First-principles data

compound  symmetry  system  method  remark  result
C2H6Zn  P21/c  at 6 GPa  HSE06+D3  -  calculated band gap 5.1 eV
ZrBi2Sb  Cmc2_1, no. 36  -  DFT (LDA)  doubtful: it includes the strain energy of another functional's geometry  formation energy -0.3 eV/atom
Ga2In3N5  C2/m  -  hybrid DFT (HSE06)  -  mean distance from the In site to its 6 nearest neighbours 2.286 Å
GeSiO4  I4_1md, no. 109  -  BEEF-vdW  -  volume 9 Å³/atom